Computed values

The (10-10) face of Sr6Pt2Pd (space group P-31m) (12.7 Å slab) was studied in GGA-PBEsol, where its work function equals 2.8 eV. Within r²SCAN, a (100)-oriented film of Mn3Ga2Al2 (thickness ≈ 8 Å, indices referred to the ordered cell, Tl substituted for the outermost Al) is found to have a work function of 4.2 eV. The (11-20) face of Pd5AgSn3 (space group P63/mcm) (7.9 Å slab) was studied in HSE, where its work function equals 4.5 eV. Within GGA-PBEsol, the (010) face of Rh6Zn5B (space group Immm) (8.9 Å slab) is found to have a work function of 4.5 eV. The (11-20) face of NbAu2 (space group P6/mmm) (6.9 Å slab) was studied in HLE17, where its work function equals 5.3 eV. The (001) face of YRu4Sn6 (space group I-42m) (14.7 Å slab) was studied in BEEF-vdW, where its work function equals 4.8 eV. Within r²SCAN, a (101)-oriented film of V6Ga2C (thickness ≈ 9 Å, indices referred to the ordered cell, Nb substituted for the outermost V) is found to have a work function of 3.9 eV. Within HSE, a (010)-oriented film of TiNb3Ga2 (thickness ≈ 13 Å, indices referred to the ordered cell, Al substituted for the outermost Ga) is found to have a work function of 4.5 eV. The (110) surface of AgCu6 (space group Immm) (8.4 Å film) was studied in GGA-PBEsol, where its work function equals 4.9 eV. The (100) surface of Fe5Co4Ge (space group C2/m) (23.0 Å film) was studied in GGA-PBEsol, where its work function equals 4.5 eV. The (10-10) face of Ca3Ag3As2Sb (space group P-62m) (12.5 Å slab) was studied in r2SCAN+rVV10, where its work function equals 2.3 eV. The (110) surface of Ta8Nb3 (space group C2/m) (8.9 Å film) was studied in r²SCAN, where its work function equals 4.1 eV. A (010)-oriented film of MoPt5 (ca. 12 Å thick) was studied in v2-sregTM, where its work function equals 5.2 eV. The (101) face of MgMn2Rh3 (space group P4/mmm) (11.4 Å slab) was studied in r2SCAN+rVV10, where its work function equals 4.0 eV. A (010) film of PtCoGe (about 9 Å thick (on the ordered crystal's own axes), with Ru for the outermost Co) was studied in HSE (remark: doubtful), where its work function equals 4.8 eV. Within r²SCAN, the (101) face of LaNi4Si2 (space group I4/mcm) (12.8 Å slab) is found to have a work function of 3.5 eV. The (010) surface of CaRhZn (space group Pnma) (4.4 Å film) was studied in GGA-PBEsol, where its work function equals 3.2 eV. Within HISS, the (110) face of HfTiMoNi (space group F-43m) (4.4 Å slab) is found to have a work function of 4.0 eV. Within GGA-PBEsol, the (11-20) face of Ru2Ni3Cu2 (space group R3m) (3.9 Å slab) is found to have a work function of 4.5 eV. Within r²SCAN, the (010) face of BaIrP (space group Cmce) (7.7 Å slab) is found to have a work function of 3.9 eV. A 2D slab of VTeSe4 (space group P-1) (number of layers: 2) was studied in r2SCAN+rVV10, where its work function equals 5.1 eV. A (010)-oriented film of W5Ag (thickness ≈ 14 Å, indexed as {100} in the underlying cubic cell, Ta substituted for the outermost W) was studied in HSE, where its work function equals 4.4 eV. Within DFT-LDA, the (100) surface of IrRh2Co4 (space group C2/m) (12.7 Å film) is found to have a work function of 4.8 eV. Within HSE, the (101) face of La3W2N6 (space group I4/mmm) (7.8 Å slab) (remark: doubtful) is found to have a work function of 2.7 eV. The (101) surface of Y8InSe4 (space group I4/m) (11.3 Å film) was studied in HISS, where its work function equals 3.0 eV. The (001) face of NiAuSn4 (space group P21/c) (6.6 Å slab) was studied in r2SCAN+rVV10, where its work function equals 4.4 eV. Within HSE, the (11-20) surface of Ni2CuAl4 (space group R-3m) (6.1 Å film) is found to have a work function of 4.7 eV. Within GGA-PBEsol, the (010) surface of La2ZnIrO6 (space group P21/c) (8.6 Å film) is found to have a work function of 4.5 eV. The (001) face of Ba3AuAg3 (space group C2/m) (15.9 Å slab) was studied in GGA-PBEsol, where its work function equals 2.6 eV. Within HSE, the (100) face of TiPd2Sn (space group I4/mmm) (8.5 Å slab) is found to have a work function of 4.4 eV. The (110) surface of RhPt2Al3 (space group P4/mmm) (8.2 Å film) was studied in r2SCAN+SOC, where its work function equals 5.0 eV. Within GGA-PBEsol, the (001) face of SrCaAg3 (space group Cmcm) (9.3 Å slab) is found to have a work function of 3.3 eV.